Simulation summary

PbTiO₂S (space group P4mm) (external pressure of 5 GPa) was studied in DFT (PBE) (remark: without LO-TO splitting), where its highest-frequency Γ mode without LO–TO splitting equals 465 1/cm.

Within MACE-MPA-0 (machine-learned potential), GaAlNSb (space group Pmm2) (remark: doubtful: it relaxed to a cell whose proportions differ from the given one's by over 8%; without LO-TO splitting) is found to have a highest-frequency Γ mode without LO–TO splitting of 616 1/cm.